First-principles data

When KHBrI in Pm, no. 6 is calculated with DFT-LDA, the calculated maximum gap around the Fermi energy is 3.685 eV and the calculated HOMO-LUMO energy gap ΔEHL is 3.685 eV.
We ran MVS on a thin (001)-oriented layer of AuIn (about 13 Å thick, with Sn for the outermost In) and found that its calculated band gap Eg is 0.0 eV.
We ran AM05 on VPt3 (0001) in P63/mmc, no. 194 (4.5 Å film) (remark: doubtful: it includes the strain energy of another functional's geometry) and found that its E_surf is 2.1 J/m2.
When a 2D slab of ZrS2 in R-3m, no. 166 (5 layers) is calculated with rVV10, the cleaving energy is 0.4 J/m2.
We ran PET-MAD-S 1.6 (machine-learned potential) on a neutral interstitial lithium atom (Li_i) in Al3N2As in P3m1, no. 156 (36-atom cell, from the pure elements) and found that its formation energy is 1.5 eV.
When HfTe (11-20) in P-6m2, no. 187 (5.5 Å film) is calculated with TM, the electronic DOS in a window of about ±0.2 eV centered on the Fermi energy is 0.726 states/eV per atom.
When MgBeZn2O4 (100) in I-42m, no. 121 (8.8 Å film) is calculated with DFT (PBEsol), the E_surf is 2.7 J/m2.
When ZrMoTe4 in Cm, no. 8 is calculated with DFT-LDA, the electronic DOS in a window of about ±0.2 eV centered on the Fermi energy is 0.678 states/eV per atom.
We ran DFT (PBEsol) on B substituting for C (site 2 of 2) in Rb2PtC4N4 in C2/c (1 in 16) and found that its total spin magnetic moment of the cell is 1 Bohr magnetons and its maximum local spin moment is 0.239 Bohr magnetons.
When a 2D slab of Hf2TiS4Se2 is calculated with HSEsol, the calculated maximum gap around the Fermi energy is 1.128 eV and the calculated HOMO-LUMO energy gap ΔEHL is 1.128 eV.
When the (110) surface of NbVRu2 in P4/mmm (8.2 Å film) is calculated with HISS, the work function Φ is 4.7 eV.
When baddeleyite-type TaNO is calculated with vdW-DF-cx, the formation enthalpy is -2.1 eV atom⁻¹.
We ran DFT-LDA on Mg3Y3Hg3TlIn2 in Imm2, no. 44 (remark: doubtful: it includes the strain energy of another functional's geometry) and found that its formation enthalpy is -0.5 eV atom⁻¹.
When Sr3AlGaAs4 in C2, no. 5 is calculated with hybrid DFT (HSE06), the average distance between Ga and its 4 nearest neighbours is 2.513 angstrom and the average distance between Al and its 4 nearest neighbours is 2.491 angstrom.
When BaSrAg2Zn2 (11-20) in P-3m1, no. 164 (6.9 Å film) is calculated with DFT (PBEsol) (remark: doubtful), the electronic DOS in a window of about ±0.2 eV centered on the Fermi energy is 0.702 states/eV per atom.
We ran DFT (PBEsol) on AgCdGaTe3 (010) in Cm, no. 8 (4.4 Å film) and found that its E_surf is 0.2 J/m2.
When a neutral vacant hafnium site (Va_Hf) in a sheet of HfSeHBr (36-atom cell) is calculated with DFT (PBEsol), the calculated maximum gap around the Fermi energy is 1.929 eV and the calculated HOMO-LUMO energy gap ΔEHL is 0.636 eV.
When an antimony-for-selenium substitution (Sb_Se) (site 2 of 5) in Cd6Zn2Se5Te3 in P3m1, no. 156 (1 in 15) is calculated with r2SCAN+D3(BJ) (remark: doubtful), the total spin magnetic moment of the cell is 0.454 Bohr magnetons and the maximum local spin moment is 0.100 Bohr magnetons.
When Fe substituting for Al in L12 TiAl3 in Pm-3m (1 in 24) is calculated with hybrid DFT (HSE06), the electronic DOS in a window of about ±0.4 eV centered on the Fermi energy is 0.393 states/eV per atom, the spin polarisation near the Fermi level is -2.34 % and the maximum local spin moment is 2.881 Bohr magnetons.
When TiZnGa in P63/mmc, no. 194 is calculated with DFT (PBEsol), the elastic stiffness coefficient c33 is 207.6 GPa, the elastic stiffness coefficient c44 is 95.99 GPa, the isotropic Poisson ratio (VRH) is 0.219, the longitudinal wave speed cL in a polycrystal is 5.931 km s⁻¹, the aggregate shear-wave velocity VS is 3.559 km s⁻¹ and the θD from the mean sound velocity is 477.3 K.
When a neutral interstitial carbon atom (C_i) in TiCo2Al5 in I4/mmm, no. 139 (32-atom cell) is calculated with DFT (PBEsol), the maximum change in position of a host atom is 0.111 angstrom.
When a silver-for-copper substitution (Ag_Cu) in YCuTe2 in P2/m, no. 10 (25% Ag) is calculated with hybrid DFT (HSE06), the length of lattice vector a is 7.041 angstrom, the lattice parameter b is 4.375 angstrom, the unit-cell parameter c is 7.570 angstrom, the doped-site bond distance d_avg, averaged over the 4 nearest neighbours is 2.771 angstrom and the ΔV_atom/V_atom is 2.865 %.
We ran DFT (r2SCAN) on MoNi2Si3 in R3m, no. 160 and found that its average volume per atom is 14 Å^3/atom.
We ran EAM (force field) on Pt2CoPdNi12 in Fmm2 and found that its G_VRH is 65.49 GPa, its VRH Young's modulus is 175.7 GPa, its highest Γ-point phonon frequency of the simulation cell is 297.3 cm-1, its ΔE_mix vs. Pmm2 PtCoNi6 and Pmm2 PtPdNi6 is 0.799 meV atom⁻¹, its isotropic Poisson ratio (VRH) is 0.342 and its longitudinal wave speed cL in a polycrystal is 4.880 km s⁻¹.
We ran hybrid DFT (HSE06) on La4AsTe3 in I4/mmm, no. 139 and found that its formation enthalpy is -1.8 eV atom⁻¹.
When Nb2Pd (100) in Fmmm, no. 69 (7.2 Å film) is calculated with DFT (r2SCAN), the E_surf is 2.4 J/m2.
We ran DFT (PBEsol) on Ca3Mg2In3 (010) in Immm, no. 71 (12.3 Å film) and found that its calculated band gap Eg is 0.0 eV.
We ran hybrid DFT (HSE06) on Ti2As (001) in Pnma, no. 62 (12.2 Å film) (remark: doubtful: it includes the strain energy of another functional's geometry) and found that its E_surf is 1.9 J/m2.
When SrCa2YPt in P4/mmm, no. 123 is calculated with vdW-DF2, the electronic DOS in a window of about ±0.4 eV centered on the Fermi energy is 0.812 states/eV per atom.
We ran DFT (r2SCAN) on Ca3CuIn3Si2 in P-62m, no. 189 and found that its formation enthalpy is -0.5 eV atom⁻¹.
When Mn substituting for Nb in NbPd2Al3 in P4/mmm (1 in 4) is calculated with MS-B86bl, the electronic DOS in a window of about ±0.4 eV centered on the Fermi energy is 0.378 states/eV per atom, the spin polarisation near the Fermi level is -2.16 %, the total spin magnetic moment of the cell is 3.117 Bohr magnetons and the maximum local spin moment is 3.404 Bohr magnetons.
We ran hybrid DFT (HSE06) on SrLa2S2F4 (100) in I4/mmm, no. 139 (4.0 Å film) and found that its calculated band gap Eg is 4.4 eV.